DFT results

crystal  space group  system  theory  result
zinc(II) sulfide (ZnS)  P63mc  -0.5% uniaxial deformation along [1-100]  Stillinger-Weber (force field)  energy relative to the unstrained structure 0.100 meV atom⁻¹; uniaxial tensile stress (negative in compression) -0.304 GPa
Cd4MgS4Se  R3m  +2.4% equibiaxial strain in (11-20), other strain components zero  PET-OMAD-S (machine-learned potential)  energy relative to the unstrained structure 11.08 meV atom⁻¹; half-trace of the in-plane stress tensor (compression negative) 2.821 GPa
strontium dialuminate (SrAl4O7)  C2/c  ε = +2% along [010], all other strain components zero  SevenNet-0 (machine-learned potential)  energy relative to the unstrained structure 3.108 meV atom⁻¹; uniaxial tensile stress (negative in compression) 3.656 GPa
Zr3GeO8  I-42m  biaxial ε_∥ = -1%, (110) plane  PET-MAD-S 1.6 (machine-learned potential)  energy relative to the unstrained structure 2.480 meV atom⁻¹; half-trace of the in-plane stress tensor (compression negative) -3.786 GPa
RbY2InS4  P-6m2  biaxial ε_∥ = +2%, (11-20) plane  CHGNet 0.3.0 (machine-learned potential)  energy relative to the unstrained structure 1.368 meV atom⁻¹; half-trace of the in-plane stress tensor (compression negative) 0.751 GPa
ZnTe  F-43m  +3% shear strain between [001] and [110]  bond-order (force field)  energy relative to the unstrained structure 2.025 meV atom⁻¹; tangential stress 0.785 GPa
KAg3ZrSe4  P-43m  +1.6% uniaxial strain along [110]  PET-OMat-S (machine-learned potential)  energy relative to the unstrained structure 0.288 meV atom⁻¹; uniaxial tensile stress (negative in compression) 0.181 GPa
wurtzite SiGe  -  biaxial ε_∥ = +2.4%, (0001) plane  PET-OMat-S (machine-learned potential)  energy relative to the unstrained structure 13.61 meV atom⁻¹; half-trace of the in-plane stress tensor (compression negative) 3.946 GPa